Calculated properties

PBEsol predicts that LaSn3 in Pm-3m (at the lattice parameters of LaPb3) has a lowest Γ-point phonon frequency excluding acoustic modes (imaginary reported as negative) of 40.42 cm⁻¹.
PET-OMAD-S (machine-learned potential) gives ordered In0.5Ga0.5P0.75Sb0.25 in Amm2 a lowest Γ-point phonon frequency excluding acoustic modes (imaginary reported as negative) of 40.28 cm⁻¹.
SevenNet-0+D3(BJ) (machine-learned potential) gives Bi5GaSe4Te5 in P3m1 a lowest Γ-point phonon frequency excluding acoustic modes (imaginary reported as negative) of -26.94 cm⁻¹.
r2SCAN gives MgIn2HfO6 in P-3m1 (+1.5% uniaxial strain along [11-20]) a lowest Γ-point phonon frequency excluding acoustic modes (imaginary reported as negative) of 66.71 cm⁻¹, a direction-averaged optical dielectric constant of 4.347 and an isotropically averaged refractive index n(λ → ∞) of 2.085.
LDA predicts that HfSiC2 in R3m ([11-20], [1-100] shear strain component = +1.12%) has a lowest Γ-point phonon frequency excluding acoustic modes (imaginary reported as negative) of 124.0 cm⁻¹.
MACE-MPA-0 (machine-learned potential) predicts that YPbPO in P4/mmm has a lowest Γ-point phonon frequency excluding acoustic modes (imaginary reported as negative) of -185.5 cm⁻¹.
MACE-MPA-0 (machine-learned potential) gives Si5Ge7 in Cm a lowest Γ-point phonon frequency excluding acoustic modes (imaginary reported as negative) of 80.81 cm⁻¹.
WC gives V2MoRu in Fm-3m (under an applied pressure of 6 GPa) a lowest Γ-point phonon frequency excluding acoustic modes (imaginary reported as negative) of 212.0 cm⁻¹.